{"compound": "ordered GaP0.8Sb0.2", "space_group": "Cm", "method": "HSE06 hybrid DFT", "calculated largest energy gap near the Fermi level [eV]": 0.629, "calculated occupied-unoccupied gap [eV]": 0.629}
{"compound": "F5OSn2", "space_group": "C2/m", "system": "chlorine substituting for oxygen, 1 out of 4", "method": "HSE06 hybrid DFT", "substitution energy [eV]": 3.9}
{"compound": "Sr-Pd-Ni-Ga compound SrPdNiGa5", "space_group": "Imm2", "system": "(010) facet, 10.7 Å thick layer", "method": "DFT-LDA", "density of states N(E) averaged over approximately EF ± 0.2 eV [states/eV per atom]": 0.489}
{"compound": "NbS4Se2Sn2", "space_group": "C2/m", "method": "HSE06+D3(BJ)", "remark": "doubtful: it includes the strain energy of another functional's geometry", "formation energy from the elements [eV per atom]": -0.7}
{"compound": "O7Si2SrV", "space_group": "P21/m", "system": "niobium substituting for vanadium, 1 out of 4", "method": "DFT (PBEsol)", "remark": "doubtful: it relaxed to a cell whose proportions differ from the given one's by over 8%", "net spin magnetic moment per cell [μ_B]": 2, "maximum spin magnetic moment on a single atom [μ_B]": 0.734}
{"compound": "YbZn11", "space_group": "I41/amd", "system": "Au substituting for Zn (site 1 of 3), 1 in 22", "method": "r2SCAN meta-GGA", "substitution energy [eV]": -0.6}
{"compound": "BaLuAgS3 (barium lutetium silver sulfide)", "space_group": "Cmcm", "method": "DFT (PBEsol)", "optical absorption threshold at 10 per micron [eV]": 3.074, "reflectivity R(λ = 589 nm) [%]": 25.76, "n at 589 nm": 3.060, "589 nm extinction coefficient": 0.055, "n at 193 nm": 1.961, "193 nm extinction coefficient": 1.657}
{"compound": "ordered Cs1.5Rb0.5Te0.5S0.5Se2", "space_group": "Cm", "method": "PBE0", "remark": "doubtful: it includes the strain energy of another functional's geometry", "mixing energy relative to Rb4TeSSe4 and Cs4TeSSe4 in the Cm structure [meV atom⁻¹]": 7.460}
{"compound": "ordered Ga0.75Al0.25P", "space_group": "C2221", "system": "indium substituting for gallium (site 1 of 2), 1 out of 12", "method": "PET-OMAD-S (machine-learned potential)", "substitution energy [eV]": 0.5}
{"compound": "ordered PbS0.2Te0.6Se0.2", "space_group": "Imm2", "method": "GFN1-xTB (tight binding)", "remark": "doubtful: the cell and its end members may not have kept one structure", "mixing energy relative to Pb5SSe4 and Pb5STe4 in the Immm structure [meV atom⁻¹]": 11.67}
{"compound": "Sc2Zn2Sn", "system": "(100) film, about 10 Å thick (on the ordered crystal's own axes), with Y for the outermost Sc", "method": "HSE06 hybrid DFT", "density of states N(E) averaged over approximately EF ± 0.2 eV [states/eV per atom]": 0.489}
{"compound": "Ba3SiCl2", "space_group": "Immm", "system": "(100) surface, 9.4 Å film", "method": "r2SCAN meta-GGA", "EA [eV]": 1.9}
{"compound": "LaBiAl2O6 (lanthanum bismuth aluminum oxide)", "space_group": "Imm2", "system": "silicon substituting for bismuth, 1 out of 4", "method": "DFT (PBEsol)", "substitution energy [eV]": -0.2}
{"compound": "tolovkite (IrSSb)", "space_group": "P213", "system": "(001) facet, 9.0 Å thick layer", "method": "PET-OMat-S (machine-learned potential)", "surface energy [J m-2]": 1.0}
{"compound": "NbSe3TeW", "space_group": "P3m1", "system": "neutral vacancy on the selenium sublattice (site 2 of 6), 48 atoms/cell", "method": "HSE06 hybrid DFT", "remark": "doubtful: the cells may differ in a second way, such as a distortion that only some of them made, so their differences needn't come from the stated change", "density of states N(E) averaged over approximately EF ± 0.4 eV [states/eV per atom]": 0.396}
{"compound": "In4GaAlN6 (indium gallium aluminum nitride)", "space_group": "R3", "system": "lead substituting for indium (site 2 of 2), 1 out of 8", "method": "r2SCAN+rVV10", "calculated occupied-unoccupied gap [eV]": 0.000}